Calculations on a top Sc atom (originally bonded to 6 F) carrying 2 I (the surface has 2 F fewer) on ScF3(100) at its sixfold site (1.62 nm² cell) with r2SCAN+rVV10 yield a Bader net atomic charge (NAC) of Sc of 2.15 e, a Q_Bader(ligands, total) of -1.27 e, a Δz of the Sc atom (positive outward) of -0.26 Å, a shortest bond length between the Sc atom and the surface of 2.00 Å and a number of surface bonds retained by the Sc atom of 4.